First-principles data

In2AlGaP3As [Cm] by DFT (r2SCAN) → enthalpy of formation -0.5 eV per atom
GeSiN2 [R3m], -2% biaxial strain in the (0001) plane by DFT (LDA) → E_strain 15.18 meV atom⁻¹, average in-plane stress (tensile positive) -9.838 GPa